Calculated properties

w-AlN (applied [1-100]–[11-20] shear of +3%) was studied in MS2, where its theoretical smallest direct gap equals 4.615 eV. Measurements on unstrained AlN (2H, P63mc) find a band gap of 6.2 eV (direct).